Calculated properties

* 3C-SiC (F-43m), scandium-on-carbon substitution (Sc_C), charge state +3, Sc relaxed off-center, resembling an interstitial–vacancy pair, free-carrier scattering neglected: PBEsol (partly with r2SCAN force constants) + T-matrix and Boltzmann transport (remark: the same calculation in r2SCAN missed its lab check on dopants that give free carriers; the defect's scattering is probably a little low; from a small supercell, whose images affect the defect strongly) defect concentration for a 10% reduction in lattice thermal conductivity at 300 K 2.3e+18 cm⁻³, defect concentration for a 50% reduction in lattice thermal conductivity at 300 K 3.2e+19 cm⁻³
* L12 TaRh3 (Pm-3m), single-crystalline, (110) top surface, I ∥ [001], specularity parameter p = 0 at all surfaces: r2SCAN + a Boltzmann size-effect model (remark: not checked against measurements; its bulk resistivity comes from a calculation that missed its lab check) ρ_film (5 nm, 295 K) 16.4 micro-ohm cm, ρ_film (10 nm, 295 K) 12.7 micro-ohm cm, ρ_film (20 nm, 295 K) 10.5 micro-ohm cm